Computed values

We ran r2SCAN+rVV10 on orthorhombic cesium potassium sodium telluride (Cs₂KNaTe₂) (Ibam, orthorhombic) and found that its mean Cs Bader volume is 44.1 Å³, its mean K Bader volume is 22.8 Å³, its mean Na Bader volume is 11.2 Å³ and its mean Te Bader volume is 65.6 Å³.

We ran r²SCAN on monoclinic intermetallic Mg₄PdBi (C2/c, monoclinic) and found that its mean Mg Bader volume is 9.6 Å³, its mean Pd Bader volume is 42.0 Å³ and its mean Bi Bader volume is 57.3 Å³.

We ran r²SCAN on ScNiIrSi3 (I4/mmm) and found that its mean Sc Bader volume is 10.9 Å³, its mean Ni Bader volume is 15.7 Å³, its mean Ir Bader volume is 20.9 Å³ and its mean Si Bader volume is 14.2 Å³.

We ran r²SCAN on rhombohedral KNF₆ (R3̄m, rhombohedral) and found that its mean K Bader volume is 19.6 Å³, its mean N Bader volume is 3.7 Å³ and its mean F Bader volume is 13.1 Å³.

We ran r²SCAN on orthorhombic intermetallic Hf₅Rh₆Pd (Immm, orthorhombic) and found that its mean Hf Bader volume is 12.7 Å³, its mean Rh Bader volume is 19.7 Å³ and its mean Pd Bader volume is 17.9 Å³.

When cubic intermetallic Ag₉In₄ (P4̄3m, cubic) is calculated with r²SCAN, the mean Ag Bader volume is 18.6 Å³ and the mean In Bader volume is 19.3 Å³.

We ran r²SCAN on tetragonal LiAgNp₂O₂Te₂ (P4̄m2, tetragonal) and found that its mean Li Bader volume is 3.7 Å³, its mean Ag Bader volume is 23.4 Å³, its mean Np Bader volume is 20.5 Å³, its mean O Bader volume is 12.7 Å³ and its mean Te Bader volume is 37.2 Å³.

We ran r²SCAN on hexagonal strontium digermanide (P6₃mc, hexagonal) and found that its mean Sr Bader volume is 20.5 Å³ and its mean Ge Bader volume is 28.8 Å³.